DFT results

With DFT (PBE), we obtain for SnAl2SrO6 (R32, No. 155) an electron band mass of 0.25 m₀.

With AM05, we obtain for Zr2PbBaO6 (Amm2, No. 38) (+3% (001) biaxial strain) an electron band mass of 0.75 m₀.

In experiments on CuGaS2 (I-42d), the electron mass is 0.13 m_e (phase-shift-difference). Calculations on copper gallium sulfide (P6_3/mmc, No. 194) with DFT (PBEsol) yield an electron band mass of 0.29 m₀.

Calculations on ordered Ga0.5Al0.5Sb (P3m1, No. 156) with r²SCAN+D3(BJ) yield an electron band mass of 0.07 m₀.

With LAK, we obtain for a 2D sheet of BiSrSe2F an electron band mass of 0.14 m₀.

With AM05, we obtain for cesium lead iodide (I4/mcm, No. 140) (+3.6% strain along the [100] axis, no transverse cell relaxation) an electron band mass of 0.19 m₀.

Calculations on Ti2LuCsO6 (Amm2, No. 38) with r2SCAN meta-GGA yield an electron band mass of 1.60 m₀.

Calculations on ordered Sc0.5In0.5N (P3m1, No. 156) with DFT-LDA yield an electron band mass of 0.22 m₀.

With GLLB-SC, we obtain for AlGaAsP (Pm, No. 6) (uniaxial strain ε = -1.5% along [010]) an electron band mass of 0.32 m₀.

Calculations on CuPt-ordered Ga0.5Al0.5As with DFT (PBEsol) yield an electron band mass of 0.06 m₀.

Calculations on SrSnN2 (P4/nmm) (at 20 GPa) with DFT (PBEsol) yield an electron band mass of 0.38 m₀.

With DFT (PBEsol), we obtain for PbTi2Ba3O9 (Cmmm, No. 65) an electron band mass of 0.49 m₀.

With DFT (PBE), we obtain for Sn2PbBaO6 (P4/mmm, No. 123) (uniaxial strain ε = +0.5% along [001]) an electron band mass of 0.21 m₀.

With DFT (PBEsol), we obtain for Zr3LaSrLiO9 (P3m1, No. 156) an electron band mass of 1.06 m₀.

With DFT (PBE), we obtain for Na2TaNbO6 (R3) (remark: doubtful) an electron band mass of 0.73 m₀.

With DFT (PBEsol), we obtain for NiBa2Cl4I2 (I4/mmm, No. 139) (remark: doubtful) an electron band mass of 1.13 m₀.

With DFT (PBE), we obtain for a sheet of SnGe3Se4 (+1.6% biaxial strain in its plane) an electron band mass of 0.22 m₀.

With mBJ, we obtain for GaCuMg4O6 (P2/m, No. 10) (at p = 4 GPa) an electron band mass of 0.52 m₀.

With TPSS, we obtain for HfZrSc2O7 (Cmc2_1, No. 36) an electron band mass of 2.40 m₀.

Calculations on SrPbHf2O6 (P4/mmm) with DFT (PBE) (remark: doubtful) yield an electron band mass of 0.47 m₀.

With MS2, we obtain for SnCs2BrClI4 (I4mm, No. 107) (+1.5% (001) biaxial strain) an electron band mass of 0.38 m₀.

Experimentally, Si3N4 (amorphous) has an electron mass of 0.5 m_e (film, approximate value). With PBE+D4, we obtain for γ-silicon nitride (Fd-3m, No. 227) (at p = 4 GPa) an electron band mass of 0.39 m₀.

Calculations on SnPb2S4 (Ama2, No. 40) with rSCAN (remark: doubtful) yield an electron band mass of 0.84 m₀.

Calculations on BiSbSe2Te (R3m, No. 160) with r2SCAN meta-GGA yield an electron band mass of 0.14 m₀.